{"compound": "clean Ir(111) surface", "system": "surface Ir atom (bonded to 9 Ir, and to Si of the adsorbate; level with the adsorbate-free surface's top heavy atom; one of 2 alike) beside the adsorbed product of the step SiH2Cl* → SiH2* + Cl* (earlier: SiH2Cl2 dissociates at its bond to Cl), coverage 0.98 × 10¹⁴ cm⁻²", "method": "PBEsol ΔSCF on r²SCAN+rVV10 geometries", "remark": "its lab check passed, but had no case like this; one H had left the Si atom beforehand, which the equation doesn't show; the product may have lower forms", "Ir 4f7/2 XPS peak position on a Fermi-referenced binding-energy scale calibrated with one measured line [eV]": 60.37, "Ir 4f7/2 relative binding energy (substrate line set to zero) [eV]": -0.44}